DFT results

Task: estimate the r2SCAN with HSE06 band edges result for V_N in Zn4P6N12S in #217 (remark: further charges may be stable).
Answer: unpaired electrons (charge +3) 0.00, unpaired electrons (charge +1) 0.00, unpaired electrons (charge -1) 0.00, unpaired electrons (charge -2) 1 and unpaired electrons (charge -3) 0.00